DFT results

## VCrB4 (space group P6/mmm)
r2SCAN meta-GGA results
elastic shear modulus: 215 GPa
E-modulus: 503 GPa

## Ge2ScZn2 (space group P-3m1)
r2SCAN meta-GGA results
elastic shear modulus: 24 GPa
E-modulus: 67 GPa

## La4NaTe5 (space group Immm)
r2SCAN meta-GGA results
elastic shear modulus: 24 GPa
E-modulus: 61 GPa

## Co2GaAl (space group P4/mmm)
r2SCAN meta-GGA results
elastic shear modulus: 107 GPa
E-modulus: 270 GPa